Task: estimate the HSE06-D3(BJ)//r2SCAN+rVV10 result for the etch step (*Ge)(*GeH)(*Si)Si(OH) + HF(g) → (*Ge)(*GeH)SiF(OH) + *SiH (HF breaking the Si-Si back bond) on Si0.5Ge0.5(100), with OH on each dimer's Si and H on its Ge, on alternate sides of the row (at the Si that starts bonded to O at 1.66, Si at 2.36, Ge at 2.40 and Ge at 2.47 Å, whose 2.36 Å bond breaks, 1.22 nm² cell) (remark: not checked against measurements; one random arrangement of the alloy).
Answer: initial-state adsorption energy E_ad (negative for binding) -0.66 eV and E(product) − E(separated reactants) -0.83 eV

Q: What does ωB97M-V//r2SCAN+rVV10 give for the reaction Si-H* + AlCl3 → Si-AlCl2* + HCl (ligand exchange on a hydrogen-ended surface) on Si(100)-(2×1), with one H on each dimer atom (1.18 nm² cell) (remark: not checked against measurements)?
A: The pre-reaction adsorption energy, negative when bound is -0.77 eV, the energy of the separated products relative to the separated reactants is 0.97 eV, the reaction energy excluding product desorption (separated reactants to adsorbed products) is 0.47 eV and the desorption energy of the volatile product is 0.50 eV.

Q: What does RPBE//r2SCAN+rVV10 give for the etch step (*O)Si(CH3)3 + HI(g) → (*O)SiI(CH3)2 + CH4(g) (HI replacing CH3) on α-cristobalite SiO₂(101) surface with 2.4 trimethylsiloxy groups/nm² and 2.4 OH/nm² (simulation cell with a 1.63 nm² cross-section parallel to the surface) (remark: not checked against measurements)?
A: The binding energy of the reactant on the surface before reaction (negative if bound) is 0.12 eV, the ΔE (separated reactants → separated products) is -0.95 eV, the energy of reaction at the most favorable site found, from isolated reactants to desorbed products is -0.83 eV, the E(adsorbed products) − E(separated reactants) is -0.66 eV and the energy to desorb the gaseous product is -0.29 eV.

Q: What does rev-vdW-DF2//r2SCAN+rVV10 give for the reaction Ge-H* + Sn(NMe2)4 → Ge-Sn(NMe2)3* + HNMe2 (ligand exchange on a hydrogen-ended surface) on Ge(100)-(2×1), with one H on each dimer atom (1.28 nm² cell) (remark: not checked against measurements)?
A: The pre-reaction adsorption energy, negative when bound is -0.61 eV, the energy of the separated products relative to the separated reactants is -1.36 eV, the reaction energy excluding product desorption (separated reactants to adsorbed products) is -1.56 eV and the desorption energy of the volatile product is 0.21 eV.

Task: estimate the r2SCAN+rVV10 result for the etch step *NH + HCl(g) → Cl (on 1 Si) + *NH-H (HCl splitting its H-Cl bond; once the site has reacted with 1 HCl) on bare β-Si3N4(0001) (1.50 nm² cell) (remark: not checked against measurements; the surface is metastable, as it has a lower form).
Answer: initial-state adsorption energy E_ad (negative for binding) -0.78 eV and E(product) − E(separated reactants) -2.09 eV

Task: estimate the RPBE//r2SCAN+rVV10 result for the reaction PH3(g) → PH2* + H* (dissociative adsorption; PH2 goes to the Si atom and H to the C atom) at two bonded surface atoms (bare Si and bare C) on otherwise H-terminated 4H-SiC(112̄0) (cell cross-section 1.07 nm² parallel to the surface) (remark: not checked against measurements).
Answer: pre-reaction adsorption energy, negative when bound -0.23 eV and energy of the product relative to the separated reactants -2.26 eV